[AM05] RuTa₃ (Pm3̄n): density of states within about 0.4 eV of the Fermi level = 0.634 states/eV per atom
[PBEsol] PtNb₂, (101) film, about 12 Å thick, with V for the outermost Nb: work function = 4.41 eV
[r2SCAN] Sn₃Ga₁₂Sb₆TeS₂ (Fmm2): energy of formation = -0.21 eV per atom
[PET-MAD-S 1.6 (machine-learned potential)] In₂PAs (Pmn2₁), (110)-oriented surface, 8.2 Å film: surface energy = 0.86 J/m²
[r²SCAN+rVV10] MnAsS₄ (C2/m), sheet, 1 layer: energy of formation = -0.44 eV per atom
[OFR2] Co2HfSi2 (I4/mmm), Ga substituting for Si, 1 in 10: density of states within about 0.4 eV of the Fermi level = 0.534 states/eV per atom
[PBEsol] Al₂CuAg₂ (R3̄m), (0001)-oriented surface, 10.7 Å film (remark: doubtful): density of states within about 0.2 eV of the Fermi level = 0.282 states/eV per atom
[EAM (force field)] Fe5Pt (R-3m) (remark: not the ground state): bulk modulus = 130 GPa